Calculated properties

Q: What does r²SCAN give for CoCl$_2$·2H$_2$O (space group C2/m)?
A: The density ρ is 2.51 g/cm³, the signed distance to the hull of all other phases (positive above) is 1 meV atom⁻¹ and the cohesive energy (E$_{coh}$) is 3.53 eV/atom.
In the lab, it shows a density of 2.477 g/cm³ (298 K, specific gravity 25/25 C).

Task: estimate the r2SCAN+D4 result for S$_2$SeTeW$_2$ (space group Pm).
Answer: density ρ 8.58 g/cm³ and signed distance to the hull of all other phases (positive above) 46 meV atom⁻¹

Q: What does r²SCAN give for CuKMn$_3$S$_4$ (space group Cmme)?
A: The density ρ is 2.87 g/cm³ and the cohesive energy (E$_{coh}$) is 3.80 eV/atom.

Q: What does r²SCAN give for CsCu$_4$IS$_4$ (space group Cmmm)?
A: The density ρ is 4.51 g/cm³, the cohesive energy (E$_{coh}$) is 3.38 eV/atom and the Fermi-level density of states is 0.936 per eV per atom.

Task: estimate the r²SCAN result for ClLuO (space group Amm2).
Answer: density ρ 6.59 g/cm³, signed distance to the hull of all other phases (positive above) 96 meV atom⁻¹ and cohesive energy (E$_{coh}$) 6.11 eV/atom

Task: estimate the r²SCAN result for C$_5$Ni$_2$Sc$_2$W (space group I4/mmm).
Answer: density ρ 7.50 g/cm³, signed distance to the hull of all other phases (positive above) 86 meV atom⁻¹, cohesive energy (E$_{coh}$) 6.60 eV/atom and Fermi-level density of states 0.34 per eV per atom

Q: What does r²SCAN give for Cu2ZnTcO6 (space group Cmmm, No. 65)?
A: The density ρ is 6.19 g/cm³, the signed distance to the hull of all other phases (positive above) is 321 meV atom⁻¹, the cohesive energy (E$_{coh}$) is 4.19 eV/atom and the Fermi-level density of states is 0.26 per eV per atom.

Task: estimate the r2SCAN+rVV10 result for Cs2ScInBr6 (space group Fm-3m).
Answer: density ρ 4.04 g/cm³, signed distance to the hull of all other phases (positive above) 39 meV atom⁻¹ and cohesive energy (E$_{coh}$) 3.51 eV/atom

Q: What does r²SCAN give for Li$_9$SiSn$_2$ (space group P2/m)?
A: The density ρ is 2.69 g/cm³, the signed distance to the hull of all other phases (positive above) is 14 meV atom⁻¹, the cohesive energy (E$_{coh}$) is 2.48 eV/atom and the Fermi-level density of states is 0.15 per eV per atom.

Q: What does r²SCAN give for Co3Os2Si (space group P63/mmc)?
A: The density ρ is 13.97 g/cm³, the signed distance to the hull of all other phases (positive above) is 155 meV atom⁻¹, the cohesive energy (E$_{coh}$) is 5.85 eV/atom and the Fermi-level density of states is 0.82 per eV per atom.

Task: estimate the r²SCAN result for CsLiGe2 (space group Fd-3m).
Answer: density ρ 3.78 g/cm³, signed distance to the hull of all other phases (positive above) 8 meV atom⁻¹ and cohesive energy (E$_{coh}$) 2.82 eV/atom

Task: estimate the r2SCAN+U result for O$_{28}$Rb$_6$V$_{11}$ (space group Cm).
Answer: density ρ 3.65 g/cm³ and signed distance to the hull of all other phases (positive above) 43 meV atom⁻¹

Q: What does r2SCAN+U give for monoclinic BiMnO$_3$ (space group C2/c)?
A: The density ρ is 8.30 g/cm³.
When BiMnO3 (perovskite) is measured, the density is 8.43 g/cm³ (from unit-cell volume).

Q: What does r²SCAN give for Pt$_4$Sb$_4$Zr$_3$ (space group P-43m)?
A: The density ρ is 10.00 g/cm³ and the cohesive energy (E$_{coh}$) is 5.53 eV/atom.

Task: estimate the r2SCAN+rVV10 result for As$_2$Ge$_4$Te$_7$ (space group R-3m).
Answer: density ρ 6.30 g/cm³, signed distance to the hull of all other phases (positive above) 38 meV atom⁻¹ and cohesive energy (E$_{coh}$) 3.08 eV/atom
In the lab, it shows a density of 6.3 g/cm³ (trigonal, X-ray density).

Task: estimate the PBE+D3 result for MgO$_2$V (space group C2/m).
Answer: density ρ 4.74 g/cm³